Simulation summary

Compound  Symmetry  Case  Theory  Remark  Result  lab value
Ga2BaGeSe6  P1  -  an optimally tuned hybrid (PBE-based)  -  tuned share of exact exchange at short range 32.1 %; spread of the Wannier function that it's tuned on 2.70 Å²  -
H6O10SrS2  C2  -  r2SCAN+rVV10  -  volume 10.7 Å³/atom  -
BiPt2K  P63/mmc  -  DFT (r2SCAN)  -  net moment 0.00 μB/atom  -
BeTi4Si3  I4/mcm  -  DFT (r2SCAN)  -  energy of formation -0.62 eV/atom  -
Fe2B  Fddd  -  DFT (PBE)  -  net moment 1.20 μB/atom  Fe2B (I4/mcm): saturation moment per atom 1.27 μB (0 K, absolute saturation)
TlCdF3  P4mm  -  DFT (r2SCAN)  -  energy of formation -2.25 eV/atom  -
RuNa3O3  Cmcm  -  DFT (r2SCAN)  -  volume 14.4 Å³/atom  -
FeNa2Cl4  Pbam  -  DFT (r2SCAN)  -  largest atomic moment 3.53 μB; magnetisation 0.00 T; lead of parallel spins over the best other order -1 meV per magnetic atom  -
Ni4La6O13  Amm2  -  r2SCAN+U  -  density 6.84 g/cm³; energy above competing phases 69 meV/atom  -
NaMgFeF6  Imma  -  r2SCAN+U  -  net moment 0.00 μB/atom  -
double perovskite CuBiCs2Cl6  -  -  hybrid DFT (HSE06)  -  calculated band gap 2.09 eV  -
NaCo2O4  Pmm2  -  r2SCAN+U  -  density 4.55 g/cm³; energy above competing phases 25 meV/atom  -
PbGeTeO6  P312  -  hybrid DFT (HSE06)  -  calculated least direct gap 3.83 eV  -
Au4PtMg  P-6  -  DFT (r2SCAN)  -  shear modulus 30 GPa; Young's modulus 84 GPa  -
GaBN2  I-42d  -  DFT (PBE)  -  volume 8.4 Å³/atom  -
Li4Ti3O8  C2  -  DFT (r2SCAN)  -  volume 9.4 Å³/atom  -
Fe3ZnO6  R3  -  r2SCAN+U  the magnetic order is undecided  net moment 0.10 μB/atom  -
CuYSe2  P2/m  -  hybrid DFT (HSE06)  -  net moment 0.00 μB/atom  -
BiCsS2  R-3m  -  hybrid DFT (HSE06)  -  calculated band gap 1.97 eV  BiCsS2 (γ): band gap 1.1 eV
Ca3NF3  Pm-3m  -  DFT (r2SCAN)  -  volume 15.6 Å³/atom  -
VMnNaO4  Cc  -  r2SCAN+U  -  largest atomic moment 4.07 μB; magnetisation 0.00 T; lead of parallel spins over the best other order -10 meV per magnetic atom  -
Tl2GeTeO6  P-31c  no spin  r2SCAN+rVV10  -  energy of formation -1.33 eV/atom  -
MgIr5B4  Immm  -  DFT (r2SCAN)  -  net moment 0.00 μB/atom  -
FeRbTe2  F222  transition: Néel  r2SCAN+U linear response  -  mean-field Néel temperature by linear response 1157 K; Curie-Weiss temperature by linear response -1142 K; magnon bandwidth by linear response 140 meV; magnon speed by linear response 63.7 km/s  -